formula & space group & case & functional & remark & result \\
\hline
non-crystalline HfO₂ & - & one Ar atom, at the transition state in the bottleneck of one simulation cell, within a ring of 5 Hf and 5 O, centered 1.35 Å from the nearest atom of the unperturbed glass, shortest contact Ar···O 2.39 Å & r2SCAN+rVV10 & a learned potential made the glass; bonds of the glass change; a lower path may be missing & highest harmonic eigenfrequency of the guest with the glass immobilised 370 cm-1; guest harm. vib. freq. (2nd highest, glass fixed) 260 cm-1 \\
amorphous SiO₂ with 4.1 OH/nm² & - & reaction O-H* + Mo(PhEt)2 → O-Mo(PhEt)(PhEt·H)* (Mo(PhEt)2 = bis(ethylbenzene)molybdenum) at a full inhibitor layer of acetic acid (bound by AcOH + OH* → C2H3O2* + H2O; 3.4 per nm²), less one molecule per cell,, 1.45 nm² periodic slab model & rev-vdW-DF2//r2SCAN+rVV10 & not checked against measurements; an unconfirmed saddle; one patch of a glass that a learned potential made; the slab has a lower form & transition-state energy relative to the separated reactants 1.40 eV; inhibitor-induced shift in transition-state energy (inhibited minus uninhibited surface, each at its best site) 1.45 eV \\
one Ta adatom on H-terminated Ru(0001) with H in every fcc hollow & - & surface reactions not excluded & RPBE & the same calculation in r2SCAN+rVV10 missed its lab check; it reacts with the surface, and a lower structure may well be missing & adsorption energy relative to the isolated gas-phase atom (positive = exothermic) 5.81 eV \\
Zn in place of one Sc atom 2.6 Å below the Al/Sc-terminated Al3Sc(111) surface & - & - & rev-vdW-DF2 & this method missed its lab check on pure metals & substitution energy of Zn for Sc relative to bulk Zn and bulk Sc 2.24 eV; energy of the impurity at this site relative to the same kind of site 4.9 Å deep (negative means more stable here) -0.54 eV \\
bare C54-phase TiSi₂(001) & - & surface Ti atom (bonded to 7 Si, and to Cl of the adsorbate; 0.1 Å above the adsorbate-free surface's top heavy atom) beside reacted AlCl3 (inserted into a surface bond), adsorbate coverage of 0.64 per nm² & PBEsol ΔSCF on r2SCAN+rVV10 geometries & its lab check passed, but had no case like this; the thin slab distorts; the surface is metastable, as it has a lower form; its calibration, in a metal, may not carry over; other products may be lower & titanium 2p3/2 electron binding energy below the Fermi level after calibration against a single experimental peak 453.97 eV \\
amorphous In-Ga-Zn oxide (In:Ga:Zn = 1:1:2) & - & O atom (of a hydroxyl; neighbours Zn at 1.98 Å (which has 4 O), In at 2.19 Å (5 O), In at 2.53 Å (6 O); H at 0.970 Å; 0.97 Å from the defect) at interstitial H (charge +1; as a hydroxyl; nearest metals Zn at 2.3 Å, In at 2.6 Å, In at 2.8 Å, Ga at 2.8 Å and Zn at 3.3 Å) & LAK ΔSCF on r2SCAN geometries & a learned potential made the glass; without the cell's charged background, about 0.2 eV higher per unit of positive charge & XPS chemical shift ΔE_b of the O 1s level relative to its mean in the defect-free film 2.07 eV \\
N2 adsorbed on hydroxylated α-Al2O3(0001), with 15.3 bridging OH per nm² & - & coverage 0.73 per nm², intact & r2SCAN+rVV10 & - & distortion energy of the surface on adsorption 0.00 eV; adsorbate contribution to the deformation energy 0.00 eV; interaction energy of the strained adsorbate and surface in the distortion/interaction analysis -0.15 eV; non-local van der Waals contribution to the adsorption energy -0.09 eV; change in zero-point energy upon adsorption 0.01 eV; largest harmonic wavenumber of the adsorbed species 2429 cm-1 \\
amorphous InGaZnO₄ generated with a cooling rate of 270 K/ps & - & O atom (of a hydroxyl; neighbours Ga at 1.87 Å (which has 4 O), In at 2.14 Å (6 O); H at 1.022 Å; 1.02 Å from the defect) at interstitial H (charge +1; as a hydroxyl; nearest metals Ga at 2.3 Å, Zn at 2.5 Å, Zn at 2.7 Å, In at 2.8 Å and In at 3.5 Å) & DFT-r2SCAN & such values missed their lab check; a learned potential made the glass; includes a lasting rearrangement of the glass & NQCC C_Q for ¹⁷O 6.40 MHz; electric field gradient asymmetry parameter 0.23 \\
Σ5 (740)/(810)[001] asymmetric tilt grain boundary in fcc Cu & - & - & DFT-r2SCAN & this method missed its lab check & excess energy of the grain boundary per unit area 1.017 J m-2; excess volume per unit area 0.32 Å \\
4H-carborundum & - & Nb dopant on a C site, 4H polytype, C k site, charge state +1, Nb relaxed off-site, free-carrier scattering neglected, directionally averaged & r2SCAN + T-matrix and Boltzmann transport & this method missed its lab check on dopants that give free carriers; the defect's scattering is probably a little low & defect concentration at which κ_latt(300 K) is 10% below its defect-free value 1.5e+18 cm⁻³; defect concentration at which κ_latt(300 K) is 50% below its defect-free value 2.6e+19 cm⁻³ \\
conversion of adsorbed MoO₂Br₂ and adsorbed hydrogen into adsorbed MoO₂Br and adsorbed HBr on Mo(321) & - & - & rev-vdW-DF2 & this method puts whole depositions too far uphill & energy change of the surface reaction, each species adsorbed on its own 2.12 eV \\
Cl/Si(001)-(2×1) with rebonded SB-type steps & - & reaction PH3(g) + Cl* → PH2* + HCl(g) (exchange with a surface group; the two bonds swap partners) at a surface Si atom that is rebonded to a step, 4.73 nm² simulation cell & HSE06-D3(BJ)//r2SCAN+rVV10 & not checked against measurements; a higher saddle may lie on the way; the saddle covers only a later part of the step & surface reaction barrier from the adsorbed reactant, E_act 0.94 eV; transition-state energy relative to the separated reactants 0.56 eV; ΔE‡_rev (adsorbed products) 0.13 eV \\
SiO2 on Si(001) & - & O atom (bonded to 1 H at 0.98 Å and 1 Si at 1.60 Å with an angle of 122°; 3.2 Å from the defect's centre; 3.9 Å into the amorphous SiO2 from the interface) at a Si dangling bond (backed by three O) with added NH2 (charge 0; 2.7 Å into the amorphous SiO2 from the interface) in a stack & DFT-HSE06 & one small model of the interface & ground-state IAO charge of O -0.86 e \\
pair of neutral Zn and Zr atoms in vacuum & - & most stable electronic state found & scalar-relativistic r2SCAN & - & HOMO energy at 0.3 Å -3.56 eV; HOMO energy at 0.35 Å -3.94 eV; HOMO energy at 0.4 Å -2.29 eV; HOMO energy at 0.45 Å -3.65 eV; HOMO energy at 0.5 Å -4.24 eV; HOMO energy at 0.6 Å -4.36 eV \\
Ti substituting for Se in free-standing monolayer 1T-PtSe₂ & - & - & r2SCAN+rVV10 & the same atoms are lower as another defect; such values missed their lab check & donor level (+1/0) above E_v -0.19 eV; donor level (+1/0) below E_c 1.76 eV; charge-state transition energy E(+1/0) on the absolute vacuum scale -6.14 eV; acceptor level (0/-1) above E_v 1.37 eV; acceptor level (0/-1) below E_c 0.20 eV; charge-state transition energy E(0/-1) on the absolute vacuum scale -4.58 eV \\
intermetallic Hf₆CoBi₂ & P-62m & crystal structure from r2SCAN & LAK & - & ballistic-limit conductance per cross-sectional area, current crossing the (0001) plane 0.725 ×10¹⁵ S/m²; ballistic-limit conductance per cross-sectional area, current crossing the (10-10) plane 0.170 ×10¹⁵ S/m²; ballistic-limit conductance per cross-sectional area, current crossing the (11-20) plane 0.169 ×10¹⁵ S/m²; ballistic-limit conductance per cross-sectional area, current crossing the (10-11) plane 0.643 ×10¹⁵ S/m² \\
β-Si3N4(0001) with 6.0 NH2 and 6.0 NH per nm² & - & etch step (*N)2(*NH)SiH + HF(g) + H2O(g) → (*N)2SiHF···*NH2 + H2O(g) (HF adding across the Si-N back bond (to *NH), with H2O as the proton's relay), 1.50 nm² cell & HSE06-D3(BJ)//r2SCAN+rVV10 with a ωB97M-V cluster correction & not checked against measurements & coadsorption energy E_coads of both reactant molecules (negative = bound) -1.06 eV; reaction energy ΔE_r (free reactants → free products) -0.01 eV; energy change on forming the adsorbed products from the separated reactants -0.61 eV; desorption energy of the gas-phase product 0.60 eV \\
an isolated pair of neutral Mo and Cs atoms & - & lowest electronic state found, positive if the Cs end is positive & scalar-relativistic r2SCAN & - & electric dipole moment μ(r = 0.8 Å) 2.91 D; electric dipole moment μ(r = 0.9 Å) 3.47 D; electric dipole moment μ(r = 1 Å) 3.31 D; electric dipole moment μ(r = 1.1 Å) 2.40 D; electric dipole moment μ(r = 1.2 Å) 1.27 D; electric dipole moment μ(r = 1.3 Å) 0.15 D \\
surface step TiCl₄* + H* → TiCl₃* + HCl* on γ-TiAl(110) terminated by Al & - & - & RPBE//rev-vdW-DF2 & may include the slab's own magnetism & activation energy relative to the separately adsorbed reactants 2.06 eV \\
intermediate in the gas-phase ligand metathesis RhCl(CO)₂ + AlI₃ → RhI(CO)₂ + AlClI₂ & - & in the singlet state, with the new bonds and those yet to be cleaved & PBE0-D3(BJ)//ωB97X-D3(BJ) & not checked against measurements & enthalpy at 298 K with respect to the infinitely separated reactants -203.2 kJ/mol \\
otherwise H-covered Si(001)-2×1 & - & reaction H2O(g) → OH* + H* (dissociative adsorption; OH goes to the Si atom and H to the Ge atom) at the two atoms of one dimer (bare Si and bare Ge), 2.36 nm² cell & transition-state theory on ωB97M-V//r2SCAN+rVV10 & r2SCAN+rVV10 missed its lab check on barriers & base-10 logarithm of the per-site rate (s⁻¹, per free site) of barrier crossing from the gas at 1 Torr and 600 °C 4.5; base-10 logarithm of the per-site rate (s⁻¹, per free site) of barrier crossing from the gas at 1 Torr and 800 °C 4.2; base-10 logarithm of the per-site rate (s⁻¹, per free site) of barrier crossing from the gas at 1 Torr and 1000 °C 4.0; log k (base 10, s⁻¹) referenced to the adsorbed state, T = 400 °C 9.5; log k (base 10, s⁻¹) referenced to the adsorbed state, T = 600 °C 10.1; log k (base 10, s⁻¹) referenced to the adsorbed state, T = 800 °C 10.6 \\
Ru on Ti's site in amorphous Ti38B25N37 & - & mean over sites & PBEsol on r2SCAN geometries & not checked against measurements; a learned potential made the glass; the electronic state varies in some hops; sites were chosen for an easy hop of the host's atom & vacancy exchange barrier with a neighboring Ti vacancy 2.07 eV \\
EI fragmentation of gaseous Ni(NH₃) to Ni⁺ (Ni(NH₃) + e⁻ → Ni⁺ + NH₃ + 2e⁻) & - & - & B2GP-PLYP-D3(BJ)//ωB97X-D3(BJ) & not checked against measurements; a ground state's spin is unsure & thermochemical reaction threshold ΔE(0 K) 8.31 eV \\
gas-phase DEA reaction e⁻ + TaH → Ta + H⁻ & - & - & ωB97M-V//ωB97X-D3(BJ) & not checked against measurements; a ground state's spin is unsure; an atom's spin-orbit lowering may be too small & thermochemical reaction threshold ΔE(0 K) 1.57 eV \\
gas-phase reaction Al(C2H5)2(CH3) → Al(C2H5)(CH3) + C2H5 & - & - & a collision-limit estimate on ωB97M(2)//PBE0-D3(BJ) with Lindemann falloff & not checked against measurements & decadic logarithm of the maximum rate coefficient in s⁻¹ at 300 °C in 100 Pa of N₂ -10.1 \\
gas-phase negative ion formation via e⁻ + MoF₆ → MoF₅ + F⁻ & - & - & ωB97M-V//ωB97X-D3(BJ) & not checked against measurements & thermochemical reaction threshold ΔE(0 K) 0.21 eV \\
the aqueous cleavage of the Si-O bond of Si(CH2NH2)(OH)2-OSiH3 (a cluster model of a low-k film or a silane's monolayer) by acid hydrolysis with H3O⁺ & - & 3 further explicit waters, etchant at 1 mol/L, associative path & ωB97M-V/SMD//B3LYP-D4 & this method missed its lab check; in ωB97M-V/SMD it lies below a neighboring minimum, so is no barrier from that side & Gibbs free energy of the first transition state (Si-O bond formation and 2 H transfers) relative to the separated reactants at 25 °C 5.3 kJ/mol; Gibbs energy of the Si–O cleavage/H-transfer transition state TS2 at 25 °C relative to the reactants at infinite separation 7.5 kJ/mol \\
adatom of H on free-standing monolayer WS2 (2H) under 4% biaxial tension & - & - & dielectric-dependent range-separated hybrid r2SCAN & - & stable charge state at midgap Fermi level 1 e; highest thermodynamically stable charge state 1 e; lower end of the range of stable charges 0.00 e \\
gaseous (bis(trimethylsilyl)amido)diethylindium (InEt2(hmds)) & - & C atom (bonded to 3 H and Si; C-Si 1.88 Å; one of 4 alike), isolated-molecule calculation & RPBE ΔSCF on r2SCAN+rVV10 geometries & its lab check passed, but lacked some of these elements & C 1s XPS binding energy on the vacuum scale with single-line experimental calibration 289.22 eV; C 1s core-level shift with respect to C bound to 4 H atoms in gaseous CH₄ -1.62 eV \\